According to r²SCAN+D3(BJ)-ATM, the neutral Vac_In defect (site 2 of 2) in scandium indium nitride Sc5In3N8 in P2/m (32-atom supercell, elemental reference states) has a formation enthalpy of 5.58 eV.
According to LDA+U+SOC, the potassium rubidium uranium oxide KRbU2O6 in Fm-3m has a maximum local spin moment of 0.646 μB and a maximum absolute local orbital moment of 1.157 μB.
According to r²SCAN, Ag5Te2S in C2/c has a mass density of 6.752 g/cm^3, a ⟨d_NN⟩ of 2.598 Å, a lattice parameter a of 4.585 Å, a b-axis length of 13.74 Å, a lattice parameter c of 12.91 Å and a ∠(a, c) of the conventional cell of 90.67 deg.
At the r²SCAN+SOC level, the (100) surface of PdAu4Ag4 in I4/mmm (8.6 Å film) (remark: doubtful: it includes the strain energy of another functional's geometry) shows a surface energy of 1.24 J m⁻².
According to HSE06, SrV2O6 in C2/c has a theoretical direct band gap of 4.791 eV.
According to r²SCAN, the neutral O_i defect in Sc2GeTe in R-3m (28-atom simulation cell) has a density of states within about 0.4 eV of the Fermi energy of 0.175 states/eV per atom.
At the r²SCAN level, the cesium lithium bromide Cs2Li3Br5 in C2/m shows a volume of 31.4 A^3/atom.
At the vdW-DF2 level, the Hf_V defect (site 1 of 2) in strontium niobium vanadium oxide SrNb2V2O11 in Cm (1/4 substitution) shows a total spin magnetic moment of the cell of 1 μB and a maximum local spin moment of 0.738 μB.
According to HSE06, the (100) surface of HfAu5 in Cmmm (13.0 Å film) (remark: doubtful) has a density of states within about 0.2 eV of the Fermi energy of 0.372 states/eV per atom.
According to HSE06, Rh substituting for Zn in ilmenite-type ZnGeO3 in R-3 (1 in 8) (remark: doubtful) has a theoretical widest band gap in the vicinity of the Fermi level of 1.595 eV.
At the r²SCAN+D3(BJ)-ATM level, the Ag_Ca defect in brownmillerite-type Ca2Al2O5 (1/8 substitution) shows a substitution energy E_sub of 7.37 eV.
At the HISS level, the neutral Vac_La defect (15-fold site) in lanthanum gallium oxide La3GaO in C2/m (30-atom simulation cell) shows a density of states within about 0.4 eV of the Fermi energy of 0.647 states/eV per atom.
At the HSE06 level, the Se_Sb defect (site 4 of 7) in indium gallium aluminum antimonide InGa5AlSb7 in Cm (1/21 substitution) shows a theoretical energy gap between occupied and unoccupied states of 0.000 eV.
At the r²SCAN+D3(BJ)-ATM level, Bi-site vanadium in eulytine (Bi4Si3O12) (1/8 substitution) shows a total spin magnetic moment of the cell of 2 μB and a maximum local spin moment of 1.495 μB.
At the HSE06 level, Ca4H3F5 in P-43m shows an onset energy of strong light absorption (abs. coeff. 10/μm) of 6.771 eV, a R at 589 nm of 4.771 %, a refractive index at a wavelength of 589 nm of 1.559, an extinction coefficient κ (λ = 589 nm) of 0.000, a refractive index at a wavelength of 193 nm of 1.949 and an extinction coefficient κ (λ = 193 nm) of 0.000.
At the LDA (VWN) level, the palladium telluride PdTe2 in P-3m1 shows a density of states within about 0.4 eV of the Fermi energy of 0.502 states/eV per atom.
At the HSE06 level, a (10-10)-oriented surface of magnesium zinc fluoride MgZn2F6 in P-31m (film thickness 13.3 Å) shows an electron affinity of 2.58 eV.
According to PBEsol, a (100)-oriented surface of calcium rhodium nickel silicide CaRhNiSi2 in I-4m2 (film thickness 5.9 Å) has an E_vac − E_F of 4.09 eV.
According to PBEsol, the Nb_Ta defect in intermetallic TaWMoCo9 in R3m (1/4 substitution) has a density of states within about 0.4 eV of the Fermi energy of 0.917 states/eV per atom.
According to r²SCAN, intermetallic Ag4Zn5Al(110) in P4/mmm (film thickness 3.9 Å) has a surface energy of 1.00 J m⁻².
Experiment gives undoped ZnSe (wurtzite, P63mc) a band gap of 2.8 eV (300 K, direct). At the HSE06 level, the C_Zn defect in wurtzite ZnSe (1/18 substitution) shows a theoretical widest band gap in the vicinity of the Fermi level of 1.797 eV and a theoretical energy gap between occupied and unoccupied states of 1.797 eV.
Measurements on SnO2 (P42/mnm) find a band gap of 3.6 eV (rutile, single crystal). According to AM05, tetragonal rutile SnO2 has a theoretical widest band gap in the vicinity of the Fermi level of 1.058 eV and a theoretical energy gap between occupied and unoccupied states of 1.058 eV.
According to r²SCAN, intermetallic Mg3CdSc6Ag2 in I4mm has a mass density of 4.264 g/cm^3, a ⟨d_NN⟩ of 3.003 Å, a lattice parameter a of 4.938 Å, a lattice parameter c of 21.43 Å, an avg. distance from Mg to its 14 NNs of 3.275 Å and an avg. distance from Cd to its 14 NNs of 3.274 Å.
According to LDA, a (11-20)-oriented surface of calcium magnesium telluride Ca4MgTe5 in R-3m (film thickness 4.4 Å) has an ionisation energy of 5.05 eV.